Simulation summary

r2SCAN gives ordered Hf0.75Zr0.25C (P-6m2, No. 187) a resistivity from phonons at 300 K (in the basal plane) of 19.39 μΩ cm, a resistivity from phonons at 300 K (along c) of 12.90 μΩ cm, an electron-phonon coupling constant λ of 0.279 and an electrons' mean free path at 300 K of 14.70 nm. SCAN+rVV10 gives ScPdCu2Ni2 (Imm2) a volume of 12.7 Å³/atom. r2SCAN predicts that ordered SrSe0.5S2.5 (P1, No. 1) has a hole mass (harmonic mean over directions) of 0.798 m_e, a highest zone-centre vibration of the computed cell of 476.6 cm⁻¹ and an energy of mixing from SrSe3 and SrS3 in the Pc structure of -1.362 meV/atom. r2SCAN+D3(BJ) gives S5SeSn3 (P3m1, No. 156) a lowest optical phonon at the zone centre (negative if imaginary) of 21.34 cm⁻¹.